an extra V atom in amorphous Hf41Si11N48 (relaxed from the largest voids, mean over sites) was studied in DFT (r2SCAN) (remark: a learned potential made the glass), where its net Bader charge on V at the saddle point of the lowest-barrier jump equals 0.98 e, its Bader atomic volume of V at the saddle point of the lowest-barrier jump equals 12.7 Å3, its V magmom at the transition state of the easiest hop equals 2.00 μ_B and its minimum V–neighbour separation at the saddle point of the most facile hop equals 1.98 Å.
V migration by the vacancy mechanism in NiAl (Pm-3m) (on Al's site, paired with a vacancy of Al) was studied in DFT (r2SCAN) (remark: in the lowest pair an atom of Ni has filled the Al vacancy and left its own site empty), where its Bader charge of V in the lowest-energy configuration equals 1.09 e, its magnetic moment of the vanadium atom in the minimum-energy configuration equals 0 μ_B, its defect relaxation volume in the ground state equals -5.7 Å3, its closest V-Ni contact in the lowest-energy structure equals 2.41 Å and its closest V-Al contact in the lowest-energy structure equals 2.88 Å.
Within r²SCAN+rVV10, one V atom on suspended single-layer 1H-WS₂ with a vacancy cluster of one W plus three nearest-neighbour S atoms, cut from the top face (where it lands from above) is found to have a Bader effective charge of V, positive for electron loss of 1.19 e, a Hirshfeld-partitioned spin magnetization on V of 0.37 μ_B, a spin moment of the whole cell (N↑ − N↓) of 1 μ_B, a shortest V-S distance of 2.26 Å and a shortest V-W distance of 2.96 Å.
an V atom dissolved interstitially in amorphous Ni₅₅W₄₅ (relaxed from the largest voids, mean over sites) was studied in DFT (r2SCAN) (remark: a learned potential made the glass), where its Bader charge of V at its equilibrium site equals 0.95 e, its atomic volume of V at its relaxed site from Bader analysis equals 10.0 Å3, its V magmom, relaxed site equals 0.2 μ_B and its equilibrium distance between V and the closest atom equals 2.42 Å.